Simulation summary

When Si2H6 on acac-precovered Ru(0001) (2.5 acac/nm²) (1.59 nm² cell, acac: acetylacetonate) is calculated with r²SCAN+rVV10//rev-vdW-DF2 (remark: the same calculation in rev-vdW-DF2 missed its lab check on clean surfaces; an adsorbate has partly split; an adsorbed state may be short-lived; it may split as it lands), the adsorption energy E_ads (negative = bound) is -4.65 eV.

When Ta(NtBu)(NEt2)3 adsorbed on β-Si3N4(0001) with 6.0 OH and 6.0 NH per nm² (molecularly adsorbed at 0.67 per nm²) is calculated with rev-vdW-DF2//r²SCAN+rVV10 (remark: not checked against measurements; the surface is metastable, as it has a lower form; at best metastable, as a reacted form is lower in r2SCAN+rVV10), the adsorption energy (negative if bound) is -1.07 eV.

When Nb(OEt)5 adsorbed on α-cristobalite SiO2(101) with 4.9 single silanols per nm² (molecularly adsorbed at 0.61 per nm²) is calculated with RPBE-D3//r²SCAN+rVV10 (remark: the same calculation in r2SCAN+rVV10 missed its lab check; counts from the monomer, though the vapour can be largely dimers), the adsorption energy (negative if bound) is -1.15 eV.

When thiophene adsorbed on Si(100)-(2×1), with one Cl on each dimer atom (molecularly adsorbed at 0.85 per nm²) is calculated with r²SCAN+rVV10 (remark: not checked against measurements), the adsorption energy (negative if bound) is -0.28 eV.

We ran vdW-DF2 on Zr(NMe2)4 adsorbed on bare RuAl(110) (molecularly adsorbed at 1.00 per nm²) (remark: the same calculation in r2SCAN+rVV10 missed its lab check) and found that its adsorption energy (negative if bound) is -1.72 eV.

When H2S on fluorinated m-HfO2(-111), surface F density 18.3 × 10¹⁴ cm⁻² (molecularly adsorbed at 0.76 per nm²) is calculated with RPA+rSE@PBEsol//r²SCAN+rVV10 (remark: not checked against measurements; the surface is metastable, as it has a lower form; a bond of the surface opens), the adsorption energy (negative if bound) is -0.65 eV.

We ran HSE06-D3//r²SCAN+rVV10 on Ge(OMe)4 adsorbed on hydroxylated α-Al2O3(0001), with 15.3 bridging OH per nm² (coverage 0.73 per nm², intact) (remark: not checked against measurements) and found that its adsorption energy (negative if bound) is -1.03 eV.

We ran ωB97M-V//r²SCAN+rVV10 on atomic Cl adsorbed on fluorinated monoclinic ZrO2(001), with 7.5 bridging F per nm² (at an adsorbate coverage of 0.93 per square nanometre) (remark: not checked against measurements) and found that its adsorption energy (negative if bound) is -0.75 eV and its E_ads (vs. ½ Cl2) is 0.51 eV.

We ran r²SCAN+rVV10//rev-vdW-DF2 on Al(hfac)(CH3)2 adsorbed on Rh(211) (hfac: hexafluoroacetylacetonate) (remark: the same calculation in rev-vdW-DF2 missed its lab check; some starts fell apart, so it may be short-lived; the slab's lower magnetic state isn't used) and found that its adsorption energy E_ads (negative = bound) is -3.46 eV and its E_f [Al(s)/CH4(g)/H2O(g)/HF(g)/H2(g) references] is 6.50 eV.

When MoOCl4 adsorbed on Mo(110) precovered with 10.7 NH per nm² (1.12 nm² cell) is calculated with rev-vdW-DF2 (remark: this method missed its lab check on clean surfaces; the layer rearranges into a higher form than its reference, and a lower one may exist), the adsorption energy E_ads (negative = bound) is -3.39 eV.

We ran ωB97M-V//r²SCAN+rVV10 on hydroxylated anatase TiO2(001) (4.7 terminal OH per nm²) with adsorbed SiH2Cl2 (molecularly adsorbed at 0.78 per nm²) (remark: not checked against measurements; partly dissociated, with a bond stretched by over 18%; the real surface's reconstruction is left out) and found that its adsorption energy (negative if bound) is -0.82 eV.

We ran RPA@PBEsol//r²SCAN+rVV10 on HCl on O-capped TiN(111), one full O layer on the next layer's N sites (molecularly adsorbed at 1.08 per nm²) (remark: not checked against measurements; an idealized termination) and found that its adsorption energy (negative if bound) is -0.13 eV.

When adsorbed AlH2I on Al-terminated θ-CuAl2(001) is calculated with r²SCAN+rVV10//rev-vdW-DF2 (remark: the same calculation in rev-vdW-DF2 missed its lab check), the adsorption energy E_ads (negative = bound) is -2.13 eV and the formation energy E_f with respect to solid aluminum and gaseous HI and H2 is -2.12 eV.

When N2 adsorbed on Ni/Si-terminated NiSi(010) (axes b < a < c) is calculated with RPBE//rev-vdW-DF2 (remark: the same calculation in rev-vdW-DF2 missed its lab check), the adsorption energy E_ads (negative = bound) is 0.04 eV and the energy of formation from NH3(g) and H2(g) is 1.65 eV.

When NH3 adsorbed on GaN(0001), with H on three in four of the top Ga atoms (molecularly adsorbed at 0.95 per nm²) is calculated with r²SCAN+rVV10 (remark: not checked against measurements; the slab has an unscreened polarization field), the adsorption energy (negative if bound) is -2.01 eV.

We ran RPBE//rev-vdW-DF2 on an adsorbed Cl atom on the Si-terminated CoSi2(111) surface precovered with 6.3 CH2CHCH2/nm² (simulation cell of 1.12 nm² in the surface plane) (remark: the same calculation in rev-vdW-DF2 missed its lab check on clean surfaces; the surface itself rearranges; the layer rearranges into a higher form than its reference, and a lower one may exist; the search may have missed a lower arrangement of the layer) and found that its adsorption energy E_ads (negative = bound) is -2.86 eV and its coverage-induced change in adsorption energy from the clean surface (positive if weaker) is -0.12 eV.